Simulation summary

HSE06 hybrid DFT gives FeRu3Ga12 (space group #38) (remark: without LO-TO splitting) an ω_max(Γ) of 329 cm-1.
DFT (PBEsol) gives RuCo2Ni2 (space group #166) ((0001) plane strained biaxially by +1.6%, remaining dimensions unchanged) (remark: without LO-TO splitting) an ω_max(Γ) of 281 cm-1.
PBEsol+DMFT predicts that CrCo5 (space group #189) (keeping the CrIr5 lattice) has a calculated energy gap of 0.0 eV.
r2SCAN meta-GGA gives Ga2BAlN3P (space group #6) a calculated energy gap of 1.3 eV.
HISS predicts that Ga2NSb (space group #26) (-2.4% strain applied along the [100] axis) has a volume per atom of 18 Å³ per atom.
PET-OMat-S (machine-learned potential) gives SrCa3Cl8 (space group #221) a Debye temperature from elastic wave velocities of 240.5 K.
DFT (PBEsol) gives Cd2SrWO6 (space group #12) (remark: doubtful: two programs disagree under PBEsol) a frequency of the lowest Γ-point optical mode (negative values denote imaginary frequencies) of 23.54 cm-1.
PET-OMat-S (machine-learned potential) gives Mn6InGaC2 (space group Fm-3m) (-2% uniaxial strain along [001]) an E_strained − E_unstrained of 3.223 meV/atom and a σ_uniaxial (tensile > 0) of -4.764 GPa.